LiAg₇ (space group Fm3̄m) (uniaxial [110] strain of +1.6%) was studied in RPBE, where its DOS within ~0.2 eV of E_F equals 0.272 states/eV per atom.